orthorhombic Zr₃Co₂ (space group Immm)
functional: DFT-r2SCAN
4d-projected local density of states at the Fermi level per eV per zirconium atom: 0.85
3d-projected local density of states at the Fermi level per eV per cobalt atom: 0.78

Ni3Te4 (space group C2/m)
functional: DFT-r2SCAN
3d-projected local density of states at the Fermi level per eV per nickel atom: 0.56
5s-projected local density of states at the Fermi level per eV per tellurium atom: 0.034
5p-projected local density of states at the Fermi level per eV per tellurium atom: 0.44

tetragonal ordered SrNi₂Sb₁.₅As₀.₅ (space group P4̄m2)
functional: DFT-r2SCAN
4d-projected local density of states at the Fermi level per eV per strontium atom: 0.36
3d-projected local density of states at the Fermi level per eV per nickel atom: 0.71
5s-projected local density of states at the Fermi level per eV per antimony atom: 0.039
5p-projected local density of states at the Fermi level per eV per antimony atom: 0.44
4s-projected local density of states at the Fermi level per eV per arsenic atom: 0.084
4p-projected local density of states at the Fermi level per eV per arsenic atom: 0.34

tetragonal Sc₅PdAg₄ (space group P4/mmm)
functional: DFT-r2SCAN
3d-projected local density of states at the Fermi level per eV per scandium atom: 0.85
4d-projected local density of states at the Fermi level per eV per palladium atom: 0.17
4d-projected local density of states at the Fermi level per eV per silver atom: 0.063

Ni3Cu (space group Pnma)
functional: DFT-r2SCAN
3d-projected local density of states at the Fermi level per eV per nickel atom: 1.10
3d-projected local density of states at the Fermi level per eV per copper atom: 0.23

tetragonal FeZn₂Ga (space group I4/mmm)
functional: DFT-r2SCAN
3d-projected local density of states at the Fermi level per eV per iron atom: 0.80
3d-projected local density of states at the Fermi level per eV per zinc atom: 0.009
4s-projected local density of states at the Fermi level per eV per gallium atom: 0.063
4p-projected local density of states at the Fermi level per eV per gallium atom: 0.15

tetragonal Ir₃Zn₅ (space group I4/mmm)
functional: DFT-r2SCAN
5d-projected local density of states at the Fermi level per eV per iridium atom: 0.34
3d-projected local density of states at the Fermi level per eV per zinc atom: 0.014

orthorhombic Y₂GaSnGe (space group Pmmn)
functional: DFT-r2SCAN
4p-projected local density of states at the Fermi level per eV per germanium atom: 0.23

rhombohedral NaBa₃RhO₆ (space group R3̄c)
functional: DFT-r2SCAN
5d-projected local density of states at the Fermi level per eV per barium atom: 0.027
4d-projected local density of states at the Fermi level per eV per rhodium atom: 0.64
2p-projected local density of states at the Fermi level per eV per oxygen atom: 0.10

Ti2NbAlB8 (space group P6/mmm)
functional: DFT-r2SCAN
3d-projected local density of states at the Fermi level per eV per titanium atom: 0.65
4d-projected local density of states at the Fermi level per eV per niobium atom: 0.65
3p-projected local density of states at the Fermi level per eV per aluminum atom: 0.020
2p-projected local density of states at the Fermi level per eV per boron atom: 0.070

Tb4PdGa12 (space group Im-3m)
functional: DFT-r2SCAN
5d-projected local density of states at the Fermi level per eV per terbium atom: 0.23
4d-projected local density of states at the Fermi level per eV per palladium atom: 0.084
4s-projected local density of states at the Fermi level per eV per gallium atom: 0.052
4p-projected local density of states at the Fermi level per eV per gallium atom: 0.12

tetragonal YPd₅Ag₂ (space group I4/mmm)
functional: DFT-r2SCAN
4d-projected local density of states at the Fermi level per eV per yttrium atom: 0.32
4d-projected local density of states at the Fermi level per eV per palladium atom: 0.24
4d-projected local density of states at the Fermi level per eV per silver atom: 0.057